Compound, System, Functional, Remark, Result
Cl at an interstitial site in amorphous In-Ga-Zn oxide (In:Ga:Zn = 1:4:1 at. ratio), "at a site where it rests at charge -1 as a chloride ion, with Cl bonded to Ga at 2.37 Å, Ga at 2.40 Å, In at 2.93 Å, Fermi level at the conduction band minimum, against ½Cl2", HSE06, a learned potential made the glass; not checked against measurements; one site in one model; includes a lasting rearrangement of the glass, E^f (q = -1) -0.15 eV
CCHCHCCHC on Rh(111) with 3.0 preadsorbed I atoms per nm², A = 1.01 nm², r²SCAN+rVV10//rev-vdW-DF2, the same calculation in rev-vdW-DF2 missed its lab check on clean surfaces; the slab's lower magnetic state isn't used, energy of formation from CH₄(g) and H₂(g) 7.34 eV; ΔE_ads relative to the clean surface (positive = weaker adsorption) 0.63 eV